{"compound": "near-interfacial nitrogen vacancy in the Si4O5N2/Si(001) system", "system": "site in the amorphous Si4O5N2 film, 2.1 Å off interface 1, CN = 3 (Si)", "method": "HSE06", "remark": "one site in one model; the defect moves or rebonds away from this site", "net spin moment, q = +1 [Bohr magnetons]": 0.00, "minimum Si–Si distance across the vacancy (q = +1) [Å]": 2.94}
{"compound": "oxygen vacancy with 2 incorporated hydrogen atoms near the interface of amorphous HfO2 on amorphous InGaZn4O7", "system": "at a depth of 0.9 Å in amorphous InGaZn4O7 from interface 2", "method": "HSE06", "remark": "one site in one model", "net spin moment, q = +2 [Bohr magnetons]": 0.00}
{"compound": "H at an interstitial site near the interface between (001)-oriented silicon and its SiO2 overlayer in model 3", "system": "0.5 Å deep in the amorphous SiO2 measured from interface #1, number of Si bonds 1 for charge +1 e and 1 for charge -1 e", "method": "HSE06", "remark": "one site in one model", "net spin moment, q = +1 [Bohr magnetons]": 0.00, "shortest interatomic distance from the H atom to a bonded neighbour, Si, charge state +1 [Å]": 1.465, "atomic charge of H in the intrinsic atomic orbital basis, charge state +1 [e]": -0.10}
{"compound": "Si on Zn's site with added H near the interface of amorphous Al2O3 on amorphous InGaZn4O7", "system": "2.6 Å into the amorphous InGaZn4O7 from interface 1", "method": "HSE06", "remark": "one site in one model", "net spin moment, q = +1 [Bohr magnetons]": 0.00}
{"compound": "an O vacancy near the interface of Al2O3 on cation-terminated In0.5Ga0.5As(001)", "system": "4.5 Å into the amorphous Al2O3 from interface 2, the lower cation-terminated (001) face of In0.5Ga0.5As against Al2O3, at a site bonded to 3 Al", "method": "HSE06", "remark": "one site in one model", "net spin moment, q = 0 [Bohr magnetons]": 0.00, "minimum Al–Al distance across the vacancy (q = 0) [Å]": 2.89}
{"compound": "Ge_Sn in a puckered SnSe single layer without substrate", "method": "HSE06", "remark": "such sites, shapes and spins missed their lab check", "net spin polarization N_↑ − N_↓ in the +2 charge state [Bohr magnetons]": 0.0, "nearest-neighbor distance of the Ge atom (to Se) in the +2 charge state [Å]": 2.35, "Bader net charge on germanium in charge state +2 [e]": 1.07, "net spin polarization N_↑ − N_↓ in the 0 charge state [Bohr magnetons]": 0.0, "nearest-neighbor distance of the Ge atom (to Se) in the 0 charge state [Å]": 2.50, "Bader net charge on germanium in charge state 0 [e]": 0.76}
{"compound": "one silicon atom on free-standing single-layer hexagonal BN containing a single nitrogen vacancy", "system": "at the permeation transition state, relaxed defect with two inequivalent sides, one labeled upper", "method": "rev-vdW-DF2 on r2SCAN+rVV10 geometries", "magnetic moment from the integrated net spin density [Bohr magnetons]": 1}
{"compound": "Cl on Te's site in free-standing monolayer 2H-WTe2", "method": "HSE06", "remark": "such sites, shapes and spins missed their lab check", "net spin polarization N_↑ − N_↓ in the -1 charge state [Bohr magnetons]": 0.0, "nearest-neighbor distance of the Cl atom (to W) in the -1 charge state [Å]": 2.51, "Bader net charge on chlorine in charge state -1 [e]": -0.62}
{"compound": "interstitial C inside the layer in free-standing monolayer 2H-WSe2", "method": "HSE06", "remark": "the same atoms are lower as another defect; such sites, shapes and spins missed their lab check", "net spin polarization N_↑ − N_↓ in the +1 charge state [Bohr magnetons]": 1, "nearest-neighbor distance of the C atom (to W) in the +1 charge state [Å]": 2.01, "Bader net charge on carbon in charge state +1 [e]": -0.87, "net spin polarization N_↑ − N_↓ in the 0 charge state [Bohr magnetons]": 0.0, "nearest-neighbor distance of the C atom (to W) in the 0 charge state [Å]": 2.07, "Bader net charge on carbon in charge state 0 [e]": -0.84}
{"compound": "extra F atom at the dangling bond of a C atom bound to three Si atoms near the interface in model 3 of SiO2 on the (0001) and (000-1) faces of 4H-SiC", "system": "d = 0.9 Å into 4H-SiC, interface 2: SiO2/C-face 4H-SiC(000-1)", "method": "HSE06", "remark": "one site in one model", "net spin moment, q = -1 [Bohr magnetons]": 1, "shortest interatomic distance from the F atom to a bonded neighbour, C, charge state -1 [Å]": 1.426, "atomic charge of F in the intrinsic atomic orbital basis, charge state -1 [e]": -0.32, "maximum on-site spin moment from Hirshfeld partitioning, on C, charge state -1 [Bohr magnetons]": 0.49}
{"compound": "vacant O site with 2 of the surrounding O atoms replaced by 2 N near the SiO2/InGaZnO4 interface (both amorphous, model 2)", "system": "at a depth of 1.3 Å in amorphous InGaZnO4 from interface 2", "method": "HSE06", "remark": "one site in one model", "net spin moment, q = +2 [Bohr magnetons]": 2, "maximum on-site spin moment from Hirshfeld partitioning, on N, charge state +2 [Bohr magnetons]": 0.83}
{"compound": "free-standing 2H-MoSe2 monolayer with Al at the Mo site", "method": "HSE06", "remark": "such sites, shapes and spins missed their lab check", "net spin polarization N_↑ − N_↓ in the -2 charge state [Bohr magnetons]": 1, "nearest-neighbor distance of the Al atom (to Se) in the -2 charge state [Å]": 2.48, "Bader net charge on aluminum in charge state -2 [e]": 2.26}
{"compound": "interstitial Mo inside the layer in free-standing monolayer 2H-MoTe2", "method": "HSE06", "remark": "may be a broken-symmetry spin state; such sites, shapes and spins missed their lab check", "net spin polarization N_↑ − N_↓ in the 0 charge state [Bohr magnetons]": 0.0, "net spin polarization N_↑ − N_↓ in the -1 charge state [Bohr magnetons]": 1}
{"compound": "interstitial H near the pseudomorphic Al0.25Ga0.75N/GaN(0001) interface", "system": "2.5 Å into the Al0.25Ga0.75N from interface 1, the Ga face, (0001), of GaN against Al0.25Ga0.75N, bonded to 1 N at charge +1, bonded to 3 Ga at charge -1", "method": "HSE06", "remark": "one site in one model", "net spin moment, q = -1 [Bohr magnetons]": 0.00, "shortest interatomic distance from the H atom to a bonded neighbour, Ga, charge state -1 [Å]": 1.827, "atomic charge of H in the intrinsic atomic orbital basis, charge state -1 [e]": -0.25}
{"compound": "SiO2 on Si0.75Ge0.25(110) strained to Si", "system": "Si dangling bond (backed by three Si, a centre of the Pb family) with added F near the interface, 1.0 Å into the Si0.75Ge0.25 from interface 1", "method": "HSE06", "remark": "one site in one model", "net spin moment, q = 0 [Bohr magnetons]": 0.00, "shortest interatomic distance from the F atom to a bonded neighbour, Si, charge state 0 [Å]": 1.617, "atomic charge of F in the intrinsic atomic orbital basis, charge state 0 [e]": -0.54}
{"compound": "NH2-for-S substitution in a suspended 2H-MoS2 monolayer", "method": "HSE06", "remark": "such sites, shapes and spins missed their lab check", "net spin polarization N_↑ − N_↓ in the +1 charge state [Bohr magnetons]": 0.0, "net spin polarization N_↑ − N_↓ in the 0 charge state [Bohr magnetons]": 1, "net spin polarization N_↑ − N_↓ in the -1 charge state [Bohr magnetons]": 0.0}
{"compound": "interstitial Ga inside the layer in free-standing monolayer GaTe", "method": "HSE06", "remark": "the same atoms are lower as another defect; such sites, shapes and spins missed their lab check", "net spin polarization N_↑ − N_↓ in the +1 charge state [Bohr magnetons]": 0.0, "net spin polarization N_↑ − N_↓ in the 0 charge state [Bohr magnetons]": 1, "net spin polarization N_↑ − N_↓ in the -1 charge state [Bohr magnetons]": 0.0}
{"compound": "an O vacancy near the interface of Al2O3 on Al0.25Ga0.75N(0001)", "system": "3.9 Å into the amorphous Al2O3 from interface 2, the N face, (000-1), of Al0.25Ga0.75N against Al2O3, at a site bonded to 4 Al", "method": "HSE06", "remark": "one site in one model", "net spin moment, q = +1 [Bohr magnetons]": 1, "minimum Al–Al distance across the vacancy (q = +1) [Å]": 2.95, "maximum on-site spin moment from Hirshfeld partitioning, on Al, charge state +1 [Bohr magnetons]": 0.18}
{"compound": "Zn on W's site in free-standing monolayer 2H-WS2", "method": "HSE06", "remark": "such sites, shapes and spins missed their lab check", "net spin polarization N_↑ − N_↓ in the +1 charge state [Bohr magnetons]": 1, "nearest-neighbor distance of the Zn atom (to S) in the +1 charge state [Å]": 2.49, "Bader net charge on zinc in charge state +1 [e]": 0.98, "nearest-neighbor distance of the Zn atom (to S) in the 0 charge state [Å]": 2.47, "Bader net charge on zinc in charge state 0 [e]": 1.00, "nearest-neighbor distance of the Zn atom (to S) in the -1 charge state [Å]": 2.48}
{"compound": "interstitial H near the interface of pseudomorphic Si0.5Ge0.5 on Si(001)", "system": "1.4 Å into the Si from interface 1, bonded to 2 Si at charge +1, bonded to 1 Si at charge -1", "method": "HSE06", "remark": "one site in one model", "net spin moment, q = +1 [Bohr magnetons]": 0.00, "shortest interatomic distance from the H atom to a bonded neighbour, Si, charge state +1 [Å]": 1.585, "atomic charge of H in the intrinsic atomic orbital basis, charge state +1 [e]": -0.14}
{"compound": "O vacancy with 2 N in place of 2 O beside it near the interface of amorphous Al2O3 on amorphous InGaZnO4", "system": "at a depth of 0.6 Å in amorphous Al2O3 from interface 1", "method": "HSE06", "remark": "one site in one model", "net spin moment, q = +2 [Bohr magnetons]": 0.00}
{"compound": "selenium atom replacing sulfur in a free-standing 1T-PtS2 monolayer", "method": "HSE06", "remark": "such sites, shapes and spins missed their lab check", "net spin polarization N_↑ − N_↓ in the -1 charge state [Bohr magnetons]": 1, "nearest-neighbor distance of the Se atom (to Pt) in the -1 charge state [Å]": 2.47, "Bader net charge on selenium in charge state -1 [e]": -0.11}
{"compound": "V_Si near the Si3N4/Si(001) interface", "system": "2.5 Å into the Si from interface 2, at a site bonded to 4 Si", "method": "HSE06", "remark": "one site in one model", "net spin moment, q = 0 [Bohr magnetons]": 0.00, "minimum Si–Si distance across the vacancy (q = 0) [Å]": 2.51}
{"compound": "an O vacancy near the interface of amorphous Al2O3 on amorphous InGa3Zn2O8", "system": "5.0 Å into the amorphous InGa3Zn2O8 from interface 2, at a site bonded to 2 Ga + 2 Zn", "method": "HSE06", "remark": "one site in one model", "net spin moment, q = +1 [Bohr magnetons]": 1, "minimum Zn–Zn distance across the vacancy (q = +1) [Å]": 2.89, "maximum on-site spin moment from Hirshfeld partitioning, on Zn, charge state +1 [Bohr magnetons]": 0.28}
{"compound": "interstitial H near the interface of Hf0.5Zr0.5O2/SiO2 on Si(001)", "system": "0.3 Å into the amorphous SiO2 from interface 4, the lower (001) face of Si against SiO2, bonded to 1 O at charge +1, bonded to 1 Si at charge -1", "method": "HSE06", "remark": "one site in one model; its depth differs with its charge", "net spin moment, q = -1 [Bohr magnetons]": 0.00, "shortest interatomic distance from the H atom to a bonded neighbour, Si, charge state -1 [Å]": 1.45, "atomic charge of H in the intrinsic atomic orbital basis, charge state -1 [e]": -0.16}
{"compound": "In on Sn's site beside a vacancy of S in free-standing monolayer 1T-SnS2", "method": "HSE06", "remark": "such sites, shapes and spins missed their lab check", "net spin polarization N_↑ − N_↓ in the +1 charge state [Bohr magnetons]": 0.0, "nearest-neighbor distance of the In atom (to S) in the +1 charge state [Å]": 2.48, "Bader net charge on indium in charge state +1 [e]": 1.39, "net spin polarization N_↑ − N_↓ in the 0 charge state [Bohr magnetons]": 1, "nearest-neighbor distance of the In atom (to S) in the 0 charge state [Å]": 2.49, "Bader net charge on indium in charge state 0 [e]": 1.39}
{"compound": "sulfur atom replacing hafnium in a free-standing 1T-HfS2 monolayer", "method": "HSE06", "remark": "such sites, shapes and spins missed their lab check", "net spin polarization N_↑ − N_↓ in the +2 charge state [Bohr magnetons]": 0.0, "net spin polarization N_↑ − N_↓ in the 0 charge state [Bohr magnetons]": 0.0, "net spin polarization N_↑ − N_↓ in the -1 charge state [Bohr magnetons]": 1, "net spin polarization N_↑ − N_↓ in the -2 charge state [Bohr magnetons]": 0.0}
{"compound": "threefold-coordinated Ga atom with one dangling bond and three N neighbours, near the interface between SiO2 and the polar faces of Al0.25Ga0.75N", "system": "0.5 Å deep in Al0.25Ga0.75N, measured from interface 1, its cation face (0001) adjoining SiO2", "method": "HSE06", "remark": "one site in one model", "net spin moment, q = 0 [Bohr magnetons]": 1, "shortest interatomic distance from the Ga atom to a bonded neighbour, N, charge state 0 [Å]": 2.014, "atomic charge of Ga in the intrinsic atomic orbital basis, charge state 0 [e]": 0.63, "maximum on-site spin moment from Hirshfeld partitioning, on Ga, charge state 0 [Bohr magnetons]": 0.51}
{"compound": "Ga vacancy near the interface of Al2O3 on GaN(0001)", "system": "in GaN, 1.6 Å from interface 2 (GaN (000-1), N face, against Al2O3), 4 N neighbours", "method": "HSE06", "remark": "one site in one model", "net spin moment, q = -1 [Bohr magnetons]": 2, "minimum N–N distance across the vacancy (q = -1) [Å]": 3.38, "maximum on-site spin moment from Hirshfeld partitioning, on N, charge state -1 [Bohr magnetons]": 0.78}
{"compound": "interstitial H atom close to the interface of HfO2/SiO2 with Si0.5Ge0.5(001) pseudomorphically strained to Si", "system": "6.7 Å into the Si0.5Ge0.5 from interface 1, the upper (001) face of Si0.5Ge0.5 against SiO2, bonded to 1 Ge + 1 Si at charge +1, bonded to 1 Si at charge -1", "method": "HSE06", "remark": "one site in one model", "net spin moment, q = 0 [Bohr magnetons]": 1, "shortest interatomic distance from the H atom to a bonded neighbour, Si, charge state 0 [Å]": 1.6, "atomic charge of H in the intrinsic atomic orbital basis, charge state 0 [e]": -0.11, "maximum on-site spin moment from Hirshfeld partitioning, on Si, charge state 0 [Bohr magnetons]": 0.25}
{"compound": "an extra Ga atom in amorphous SiOₓ with x = 1.5", "system": "charge +1, mean over cells", "method": "r2SCAN", "remark": "the glass is a bond-switching model", "total magnetic moment at the transition state of migration [Bohr magnetons]": 0, "distance from Ga to its nearest atom at the transition state of migration [Å]": 2.20, "strain energy of the amorphous host at the migration saddle point [eV]": 0.58}
{"compound": "interstitial H near the a-HfO2/a-InGa3Zn2O8 interface", "system": "depth of 0.9 Å in amorphous InGa3Zn2O8 from interface 2, 1 O neighbor(s) in charge state +1, 1 Hf and 2 Zn neighbor(s) in charge state -1", "method": "HSE06", "remark": "one site in one model", "net spin moment, q = +1 [Bohr magnetons]": 0.00, "shortest interatomic distance from the H atom to a bonded neighbour, O, charge state +1 [Å]": 0.983, "atomic charge of H in the intrinsic atomic orbital basis, charge state +1 [e]": 0.36}